Compound  Case  Method  Remark  Result
180° wall between polar domains on the (10-10) plane of wurtzite AlN  the zigzag inversion boundary IDB*, at -2% biaxial strain across the polar axis  DFT (r2SCAN)  not checked against measurements  wall energy 267.1 mJ/m²; barrier for the whole wall to move one step 658.4 mJ/m²; change in polarization across the wall 288.5 μC/cm²
180° wall between polar domains on the (21-30) plane of wurtzite ZnO  an IDB* with a kink every 2½ cells, whose step moves those kinks, at -1% biaxial strain across the polar axis  LDA on r2SCAN+rVV10 geometries  not checked against measurements  wall energy 228.2 mJ/m²; barrier for the whole wall to move one step 111.2 mJ/m²
180° domain wall on (010) in polar orthorhombic (Pca21) HfO2  with the tetragonal pattern reversed and the polar layers shifted by half a cell, at +2% biaxial strain across the polar axis  DFT-PBEsol  not checked against measurements; the cell's two walls differ  wall energy 351 mJ/m²
180-degree domain wall lying in the (100) plane of tetragonal BaTiO3  at -3% biaxial strain across the polar axis  DFT-PBEsol  not checked against measurements  wall energy 35.4 mJ/m²; barrier for the whole wall to move one step 164.9 mJ/m²; change in polarization across the wall 110.7 μC/cm²
180° wall between polar domains on the (10-10) plane of wurtzite GaP  the zigzag inversion boundary IDB*, at +3% biaxial strain across the polar axis  HSE06 on r2SCAN+rVV10 geometries  not checked against measurements  wall energy 187.2 mJ/m²; barrier for the whole wall to move one step 459.3 mJ/m²
180° wall between polar domains on the (11-20) plane of wurtzite MgS  the armchair inversion boundary, at -3% biaxial strain across the polar axis  LDA on r2SCAN+rVV10 geometries  not checked against measurements  wall energy 134.4 mJ/m²; barrier for the whole wall to move one step 142.8 mJ/m²
180° domain wall lying on (11-20) in R3c LiNb0.500Ta0.500O3  the Y wall, one random arrangement of 220 sites  PBEsol on r2SCAN+rVV10 geometries  not checked against measurements  wall energy 103 mJ/m²; mean barrier for the wall to move one step, held flat 25 mJ/m²
180° wall between polar domains on the (11-20) plane of wurtzite Al0.667Sc0.333N  the armchair inversion boundary, one random arrangement of 240 sites  LDA on r2SCAN+rVV10 geometries  not checked against measurements  wall energy 215 mJ/m²; mean barrier for the wall to move one step, held flat 147 mJ/m²
180° wall between polar domains on the (10-10) plane of wurtzite CdS  the zigzag inversion boundary IDB*, at -3% biaxial strain across the polar axis  DFT-PBEsol  not checked against measurements  wall energy 126.6 mJ/m²; barrier for the whole wall to move one step 252.9 mJ/m²; change in polarization across the wall 119.2 μC/cm²
180° domain wall on (010) in polar orthorhombic (Pca21) ZrO2  with the tetragonal pattern kept and the polar layers in register  DFT (r2SCAN)  not checked against measurements; the cell's two walls differ  wall energy 296 mJ/m²; barrier for the whole wall to move one step (with oxygen crossing the cation plane) 489.4 mJ/m²
180° domain wall on (010) in polar orthorhombic (Pca21) Hf0.5Zr0.5O2  with the tetragonal pattern reversed and the polar layers in register, which is locally Pbca, cations ordered in planes that alternate along a  DFT-PBEsol  not checked against measurements  wall energy -24 mJ/m²; barrier for the whole wall to move one step (with oxygen staying in its cation tetrahedron) 514.6 mJ/m²; change in polarization across the wall (with oxygen staying in its cation tetrahedron) 109.0 μC/cm²
180° wall between polar domains on the (10-10) plane of wurtzite AgI  the zigzag inversion boundary IDB*, at +3% biaxial strain across the polar axis  LDA on r2SCAN+rVV10 geometries  not checked against measurements  wall energy 18.1 mJ/m²; barrier for the whole wall to move one step 86.1 mJ/m²